First-principles data

Crystal  Symmetry  Functional  Result
Na2TiTeO6  P21/c  the RPA on the volume (on PBEsol's orbitals)  equilibrium volume V0 within the random phase approximation (RPA) 10.95 Å^3/atom
YbIrSn  P-62m  DFT-r2SCAN  total magnetic moment per atom 0.00 μB/atom